{"formula": "β-Si3N4", "case": "Pb atom occupying a Si lattice site, M_tot = 1 μ_B at q = -1, M_tot = 0 μ_B at q = -2", "xc": "r²SCAN", "remark": "one charge is never the lowest (negative U); it has rearranged away from the named sites", "total mass-weighted distortion ΔQ (-1/-2) [amu^½ Å]": 26.75, "maximum atomic displacement between charge states -1 and -2 [Å]": 1.79}
{"formula": "m-HfO2", "case": "interstitial Ru atom, M_tot = 1 μ_B at q = -1, M_tot = 0 μ_B at q = -2", "xc": "r²SCAN", "remark": "one charge is never the lowest (negative U)", "total mass-weighted distortion ΔQ (-1/-2) [amu^½ Å]": 2.66, "maximum atomic displacement between charge states -1 and -2 [Å]": 0.18}
{"formula": "monoclinic ZrO2", "case": "Re atom occupying a Zr lattice site, M_tot = 1 μ_B at q = +2, M_tot = 2 μ_B at q = +1", "xc": "HSE", "total mass-weighted distortion ΔQ (+2/+1) [amu^½ Å]": 1.91, "maximum atomic displacement between charge states +2 and +1 [Å]": 0.10}
{"formula": "α-quartz SiO2", "case": "interstitial Ir atom, net magnetization 2 μB (q = +1), 1 μB (q = 0), metastable geometry for q = +1", "xc": "r²SCAN", "total mass-weighted distortion ΔQ (+1/0) [amu^½ Å]": 9.38, "maximum atomic displacement between charge states +1 and 0 [Å]": 0.56}